First-principles data

## PdSiSe (Pca2$_1$, #29)
GGA-PBEsol results
E$_{form}$: -0.51 eV per atom

## LiCa2Tl (Fm-3m)
r²SCAN results
calculated electronic band gap: 0.00 eV

## Ta$_2$Pt$_2$GaAl (P$\bar{4}$m2, #115)
HSE06 results
high-frequency dielectric constant: 17.20
frequency of the lowest Γ-point optical mode: 121 cm^-1
frequency of the highest optical mode at the Γ point (LO–TO splitting included): 324 cm^-1

## KAlGe$_2$O$_6$ (P$\bar{3}$1m, #162)
HSE06+D3 results
net magnetic moment μ: 0.00 μB/atom

## LiRuPdGe (Pnma, #62)
r²SCAN results
spin polarization of the current (negative for minority spin): 0.0 %
minimum plasma frequency over all directions: 4.26 eV
maximum directional plasma frequency ω$_p$,max: 4.97 eV
ρλ: 13.7 10⁻¹⁶ Ω m²
ρ × λ (best axis): 12.4 10⁻¹⁶ Ω m²
ρ × λ (worst-case axis): 14.6 10⁻¹⁶ Ω m²

## NbMoS4 (Pm)
r2SCAN with spin-orbit coupling results
average spin splitting at the Fermi level (r2SCAN): 68 meV

## Cu4TiS4 (I-42m)
r²SCAN results
V/N: 17.2 Å3/atom

## CsMg$_2$InF$_6$ (Fm$\bar{3}$m, #225)
r2SCAN+rVV10 results
E$_{form}$: -3.25 eV per atom

## Na$_2$PtTe (Cmcm, #63), element: Na
PET-OMAD, harmonic (on a structure that the potential relaxed and DFT didn't) results
lowest Γ-point optical phonon frequency from a machine-learned potential (negative if imaginary): 61 cm^-1
highest Γ-point phonon frequency without LO-TO splitting (machine-learning potential): 215 cm^-1
lowest phonon frequency at cell-doubling wavevectors from a machine-learning potential (negative if imaginary): 25 cm^-1
frequency of the most unstable phonon mode with a machine-learned interatomic potential (negative, or 0 if all modes are stable): 0 cm^-1
MLIP maximum phonon frequency: 218 cm^-1
⟨ω$_{ph}$⟩ (ML potential): 121 cm^-1

## BaLa$_3$O$_2$ (R$\bar{3}$m, #166)
r²SCAN results
net magnetic moment μ: 0.00 μB/atom

## Li2ZnSi (P63/mmc)
r²SCAN results
net magnetic moment μ: 0.00 μB/atom

## RbSb (P2$_1$2$_1$2$_1$, #19)
r2SCAN+rVV10 results
net magnetic moment μ: 0.00 μB/atom